DFT results

Formula & Case & Theory & Remark & Molecular adsorption energy, E(surface + molecule) − E(surface) − E(molecule) [eV] \\
\hline
a-SiO₂ with an OH site density of 4.1 sites/nm² & GaCl3 adsorbed on a full inhibitor layer of (dimethylamino)trimethylsilane (bound by SiMe3(NMe2) + H* → SiC3H9* + C2H7N; 2.8 per nm²), less one molecule per cell,, supercell area of 1.45 nm² & HSE06-D3(BJ)//r²SCAN+rVV10 & not checked against measurements; one patch of a glass that a learned potential made; the slab has a lower form & -1.11 \\
Cu (111), bare & tetraisopropoxohafnium adsorbed on a full inhibitor layer of acetic acid (bound by AcOH → C2H3O2* + ½ H2; 6.7 per nm²), supercell area of 1.48 nm² & rev-vdW-DF2//r²SCAN+rVV10 & not checked against measurements & -0.67 \\
a-Al₂O₃ with an OH site density of 7.2 sites/nm² & bis(acetylacetonato)dioxomolybdenum adsorbed on a full inhibitor layer of (dimethylamino)trimethylsilane (bound by SiMe3(NMe2) + H* → SiC3H9* + C2H7N; 2.7 per nm²), supercell area of 1.11 nm² & optB88-vdW//r²SCAN+rVV10 & not checked against measurements; one patch of a glass that a learned potential made; the slab has a lower form & -1.17 \\
hydroxylated (-111) surface of monoclinic HfO₂ with terminal and bridging OH coverages of 2.3 and 2.3 nm⁻², respectively & MoO2Cl2 adsorbed on a full inhibitor layer of (dimethylamino)trimethylsilane (bound by SiMe3(NMe2) + H* → SiC3H9* + C2H7N; 3.1 per nm²), less one molecule per cell,, supercell area of 1.31 nm² & rev-vdW-DF2//r²SCAN+rVV10 & not checked against measurements; the reference layer relaxed to a lower form & -1.57 \\
clean (100)-oriented TiN surface & Mo(CO)6 adsorbed on a full inhibitor layer of butanal (bound by butanal → C4H7O* + ½ H2; 5.6 per nm²), less one molecule per cell,, supercell area of 1.78 nm² & rev-vdW-DF2//r²SCAN+rVV10 & not checked against measurements & -0.34 \\
wurtzite CoO(0001) with 5.7 bridging OH per nm² (a model of cobalt's native oxide) & tricarbonyl(trimethylenemethane)ruthenium adsorbed on a full inhibitor layer of (dimethylamino)trimethylsilane (bound by SiMe3(NMe2) + H* → SiC3H9* + C2H7N; 2.8 per nm²), 1.40 nm² cell & r²SCAN+rVV10 & not checked against measurements & -0.38 \\
bare Ru(0001) & tricarbonyl(trimethylenemethane)ruthenium adsorbed on a full inhibitor layer of butylamine (bound by BuNH2 → C4H10N* + ½ H2; 2.5 per nm²), 1.57 nm² cell & rev-vdW-DF2//r²SCAN+rVV10 & not checked against measurements; it binds more strongly between the inhibitors & -0.53 \\
clean (100)-oriented TiC surface & tricarbonyl(2,3-dimethylbutadiene)ruthenium adsorbed, supercell area of 1.21 nm² & rev-vdW-DF2//r²SCAN+rVV10 & not checked against measurements & -1.79 \\
W (110), bare & H2 adsorbed on a full inhibitor layer of CF3COOH (bound by CF3COOH → C2OF3* + O* + ½ H2; 3.4 per nm²), supercell area of 1.48 nm² & optB88-vdW//r²SCAN+rVV10 & r2SCAN+rVV10 missed its lab check on layers' densities and losses & 0.03 \\
non-crystalline Si₃N₄ with 4.3 surface NH₂ and 4.3 surface NH per square nanometer & tricarbonyl(trimethylenemethane)ruthenium adsorbed on a full inhibitor layer of pinacolborane (bound by HBpin + H* → BC6H12O2* + H2; 1.7 per nm²), supercell area of 1.16 nm² & HSE06-D3(BJ)//r²SCAN+rVV10 & not checked against measurements; one patch of a glass that a learned potential made; the slab has a lower form & -0.57 \\
model native oxide of Mo: a-MoO₃, 4.1 OH nm⁻² & MoO2Cl2 adsorbed on a full inhibitor layer of pyridine (bound by pyridine → C5H4N* + H*; 2.0 per nm²), supercell area of 1.46 nm² & r²SCAN+rVV10 & not checked against measurements; a structure isn't fully relaxed; its electronic state is in doubt; one patch of a glass that a learned potential made & -1.73 \\
Si₀.₅Ge₀.₅(100)-2×1 surface with one chlorine atom bonded to each end of every dimer & SiH3Cl adsorbed, supercell area of 1.22 nm² & HSE06-D3(BJ)//r²SCAN+rVV10 & not checked against measurements; one random arrangement of the alloy & -0.26 \\
bare c-TaN(100) (distorted) & HfCl4 adsorbed on a full inhibitor layer of acetic acid (bound by AcOH → C2H3O2* + ½ H2; 5.2 per nm²), less one molecule per cell,, supercell area of 1.54 nm² & optB88-vdW//r²SCAN+rVV10 & not checked against measurements; its electronic state is in doubt; the ideal slab's distortion is peculiar to this cell & -2.89 \\
Co (0001), bare & tricarbonyl(trimethylenemethane)ruthenium adsorbed on a full inhibitor layer of butanal (bound by butanal → C4H7O* + ½ H2; 6.1 per nm²), supercell area of 1.47 nm² & r²SCAN+rVV10 & not checked against measurements & -0.37 \\
hydroxylated monoclinic ZrO2(-111), with 4.5 bridging OH per nm², carrying the product of O-H* + Ru(EtCp)(NC4H4) → O-Ru(EtCp)* + pyrrole & H2 adsorbed, 1.33 nm² cell & optB88-vdW//r²SCAN+rVV10 & not checked against measurements; the precursor's own reaction is doubtful & -0.19 \\
NH₂- and H-passivated Si(100)-(2×1) with one of each on every dimer and the NH₂ groups lined up on a single side of the row & HfCl4 adsorbed, supercell area of 1.18 nm² & ωB97M-V//r²SCAN+rVV10 & not checked against measurements & -2.06 \\